{"formula": "hydroxylated α-cristobalite SiO2(101) (single silanols, 4.9 OH/nm²)", "case": "band of the O-H stretch of weakly hydrogen-bonded OH bonded to Si (2 modes per cell) at the reacting site before the step O-H* + SiMe2(NMe2)2 → O-SiMe(NMe2)2* + CH4, cell area 1.6 nm²", "xc": "rev-vdW-DF2", "remark": "not checked against measurements", "infrared band strength per cell for out-of-plane polarisation [km/mol]": 33}
{"formula": "amorphous Ta2O5 with 4.7 OH per nm²", "case": "band of the bend of OH bonded to Ta (mixed with the Ta-O stretch of OH bonded to Ta; the 3rd highest in wavenumber of 3 such; one mode per cell), 1.3 nm² cell", "xc": "rev-vdW-DF2", "remark": "not checked against measurements; one small patch, and a learned potential made the glass; less sure, as it couples to atoms that were held", "infrared band strength per cell for out-of-plane polarisation [km/mol]": 50}
{"formula": "β-phase Si3N4 (0001) surface with areal densities of 6.0 NH2/nm² and 6.0 NH/nm²", "case": "band of the scissor of NH2 bonded to Si (3 modes per cell) at the reacting site before the step N-H* + Hf(OMe)4 → N-Hf(OMe)3* + MeOH, cell area 1.5 nm²", "xc": "rev-vdW-DF2", "remark": "not checked against measurements", "infrared band strength per cell for out-of-plane polarisation [km/mol]": 87}
{"formula": "Si(110) surface with all other sites capped by H", "case": "band of the bend of SiH bonded to Ge and two Si (2 modes per cell) at the reacting site before the step SiH2Cl2(g) → SiH2Cl* + Cl* (at two bonded surface atoms (bare Ge and bare Ge)), cell area 1.3 nm²", "xc": "GGA-PBEsol", "remark": "not checked against measurements; rough, from few k-points", "IR intensity per cell summed over both in-plane directions [km/mol]": 450}
{"formula": "α-Al2O3(0001) (hydroxylated, bridging OH: 15.3 nm⁻²)", "case": "band of the bend of OH bonded to two Al (the highest in wavenumber of 3 such; 8 modes per cell) at the reacting site before the step O-H* + MoOCl4 → O-MoOCl3* + HCl, cell area 1.4 nm²", "xc": "rev-vdW-DF2", "remark": "not checked against measurements; less sure, as it couples to atoms that were held", "infrared band strength per cell for out-of-plane polarisation [km/mol]": 48}
{"formula": "hydroxylated m-HfO2(001) (7.6 μ-OH per nm²)", "case": "band of the Hf-Cl stretch of Cl bonded to Hf (2 modes per cell) at the reacting site after the step O-H* + HfCl4 → O-HfCl3* + HCl, cell area 1.1 nm²", "xc": "rev-vdW-DF2", "remark": "not checked against measurements; the product may have lower forms", "infrared band strength per cell for out-of-plane polarisation [km/mol]": 22}
{"formula": "clean Si0.75Ge0.25(001)-2×1", "case": "band of the symmetric Si-H stretch of SiH2 bonded to Si (one mode per cell) at the reacting site after the step Si2H6(g) → Si2H5* + H* (at the two atoms of one dimer (bare Si and bare Si)), cell area 2.4 nm²", "xc": "r²SCAN+rVV10", "remark": "not checked against measurements; this method's intensities are noisy on Si and Ge, and weak ones by twofold or more; the product may have lower forms", "infrared band strength per cell for out-of-plane polarisation [km/mol]": 4.9}
{"formula": "hydroxylated m-ZrO2(-111) (4.5 μ-OH per nm²)", "case": "band of the bend of OH bonded to two Zr (the lower in wavenumber of 2 such; one mode per cell) at the reacting site before the step O-H* + MoO2Cl2 → O-MoO2Cl* + HCl, cell area 1.3 nm²", "xc": "GGA-PBEsol", "remark": "not checked against measurements", "infrared band strength per cell for out-of-plane polarisation [km/mol]": 39}